{"compound": "TiP-type zirconium monoarsenide", "space_group": "P6_3/mmc", "method": "the RPA on formation and cohesion (on PBEsol's orbitals)", "remark": "from hcp Zr and grey As", "compound formation energy from RPA total energies [eV/atom]": -1.26}
{"compound": "B20 PtAl", "space_group": "P213", "method": "the RPA on formation and cohesion (on PBEsol's orbitals)", "compound formation energy from RPA total energies [eV/atom]": -1.09, "expt.": "formation enthalpy -47.95 kcal/mol, or -1.04 eV/atom (298 K)"}
{"compound": "orthorhombic-I zirconia", "space_group": "Pbca", "method": "the RPA on formation and cohesion (on PBEsol's orbitals)", "remark": "from hcp Zr", "compound formation energy from RPA total energies [eV/atom]": -3.63, "expt.": "ZrO2 (phase not stated): formation enthalpy -3.732 eV/atom (298 K)"}
{"compound": "monoclinic Al2Mg2SrN4", "space_group": "Cm", "method": "the RPA on formation and cohesion (on PBEsol's orbitals)", "compound formation energy from RPA total energies [eV/atom]": -1.19, "RPA cohesive energy [eV/atom]": 4.52}
{"compound": "rhombohedral lead carbonate (PbCO3)", "space_group": "R3m", "method": "the RPA on formation and cohesion (on PBE's orbitals)", "compound formation energy from RPA total energies [eV/atom]": -1.43, "RPA cohesive energy [eV/atom]": 4.86, "expt.": "PbCO3 (Pnma): cohesive energy 2358.3 kJ/mol (298.15 K, atomisation enthalpy at 298 K); PbCO3 (cerussite, Pnma): formation enthalpy -167.6 kcal/mol (298 K)"}
{"compound": "hexagonal ZrLaGe3", "space_group": "P6_3/mmc", "method": "the RPA on formation and cohesion (on PBEsol's orbitals)", "remark": "from hcp Zr", "compound formation energy from RPA total energies [eV/atom]": -0.75}
{"compound": "iridarsenite (IrAs2)", "space_group": "P21/c", "method": "the RPA on formation and cohesion (on PBEsol's orbitals)", "compound formation energy from RPA total energies [eV/atom]": -0.54}
{"compound": "ZrPtH", "space_group": "P4/nmm", "method": "the RPA on formation and cohesion (on PBE's orbitals)", "compound formation energy from RPA total energies [eV/atom]": -0.85}
{"compound": "orthorhombic ordered PtSn0.5Si0.5", "space_group": "P2_12_12_1", "method": "the RPA on formation and cohesion (on PBEsol's orbitals)", "remark": "from white Sn", "compound formation energy from RPA total energies [eV/atom]": -0.59}
{"compound": "rhombohedral In2Ni3Se2", "space_group": "R-3m", "method": "the RPA on formation and cohesion (on PBEsol's orbitals)", "remark": "from fcc In", "compound formation energy from RPA total energies [eV/atom]": -0.35}
{"compound": "monoclinic ScY5O9", "space_group": "Cm", "method": "the RPA on formation and cohesion (on PBEsol's orbitals)", "compound formation energy from RPA total energies [eV/atom]": -3.83, "RPA cohesive energy [eV/atom]": 6.85}
{"compound": "LaPtAs", "space_group": "I41md", "method": "the RPA on formation and cohesion (on PBEsol's orbitals)", "compound formation energy from RPA total energies [eV/atom]": -1.32}
{"compound": "orthorhombic NiZrB4", "space_group": "Cmmm", "method": "the RPA on formation and cohesion (on PBEsol's orbitals)", "remark": "from hcp Zr", "compound formation energy from RPA total energies [eV/atom]": -0.58}
{"compound": "Fe2P-type Pd2Ge", "method": "the RPA on formation and cohesion (on PBEsol's orbitals)", "compound formation energy from RPA total energies [eV/atom]": -0.56, "RPA cohesive energy [eV/atom]": 4.14}
{"compound": "WC-type zirconium monotelluride", "method": "the RPA on formation and cohesion (on PBE's orbitals)", "compound formation energy from RPA total energies [eV/atom]": -1.07, "RPA cohesive energy [eV/atom]": 5.09}
{"compound": "tetragonal Pd3Sb", "space_group": "I4/mmm", "method": "the RPA on formation and cohesion (on PBEsol's orbitals)", "compound formation energy from RPA total energies [eV/atom]": -0.44, "RPA cohesive energy [eV/atom]": 3.77}
{"compound": "β1-trinickel silicide", "method": "the RPA on formation and cohesion (on PBEsol's orbitals)", "compound formation energy from RPA total energies [eV/atom]": -0.40, "expt.": "formation enthalpy -149.1 kJ/mol, or -0.3863 eV/atom (298 K)"}
{"compound": "trigonal indium sulfide", "method": "the RPA on formation and cohesion (on PBEsol's orbitals)", "remark": "from fcc In", "compound formation energy from RPA total energies [eV/atom]": -0.67, "expt.": "In2S3 (I41/amd): formation enthalpy -356 kJ/mol, or -0.738 eV/atom"}
{"compound": "L21 AlZrNi2", "method": "the RPA on formation and cohesion (on PBEsol's orbitals)", "remark": "from hcp Zr", "compound formation energy from RPA total energies [eV/atom]": -0.59}
{"compound": "Y2RhIr4AlB2", "space_group": "P4/mbm", "method": "the RPA on formation and cohesion (on PBEsol's orbitals)", "compound formation energy from RPA total energies [eV/atom]": -0.87}
{"compound": "RhSb2", "space_group": "P21/c", "method": "the RPA on formation and cohesion (on PBEsol's orbitals)", "compound formation energy from RPA total energies [eV/atom]": -0.52, "RPA cohesive energy [eV/atom]": 4.12}
{"compound": "NbB", "space_group": "Pnma", "method": "the RPA on formation and cohesion (on PBEsol's orbitals)", "compound formation energy from RPA total energies [eV/atom]": -0.84}
{"compound": "NbRu2Zn", "space_group": "P4/mmm", "method": "the RPA on formation and cohesion (on PBEsol's orbitals)", "compound formation energy from RPA total energies [eV/atom]": -0.29}
{"compound": "rock-salt scandium arsenide", "method": "the RPA on formation and cohesion (on PBE's orbitals)", "compound formation energy from RPA total energies [eV/atom]": -1.47, "RPA cohesive energy [eV/atom]": 4.71, "expt.": "formation enthalpy -65.2 kcal/mol, or -1.41 eV/atom (NaCl structure), cohesive energy 945 kJ/mol (heats of formation)"}